DFT results

According to PBEsol ΔSCF on HSE06 geometries, a Si atom (bonded to 4 O at 1.62 to 1.65 Å; 3.9 Å from the defect's centre; 2.3 Å into the amorphous SiO2 from the interface) at interstitial H (charge +1; 5.4 Å into the amorphous SiO2 from the interface) in a stack of SiO2/Si(001) (model 2) (remark: atoms' shifts narrowly missed their lab check; one small model of the interface; the frozen core made Si's shifts 12% too large in test molecules) has an EB(Si 2p, with defect) − EB(Si 2p, same atom without defect) of 0.59 eV, a contribution of initial-state effects to the silicon 2p XPS shift compared with the same atom without the defect of 0.61 eV and a screening part of the defect-induced Si 2p core-level shift (same atom, with vs. without the defect) of -0.02 eV.